Calculated properties

[r²SCAN] SrAl2Sb2O7 in R32: n_o = 1.861, n_c = 1.727
[r²SCAN] Ba1 O2 Sr1 Te2 Zn2 in No. 156: n_o = 2.438, n_c = 2.130
[r²SCAN] Cu2 La1 O2 Te2 Y1 in No. 99: n_o = 2.909, n_c = 2.699
[r²SCAN and r²SCAN+rVV10] Ge1 I2 in No. 186: n_o = 2.874, n_c = 2.292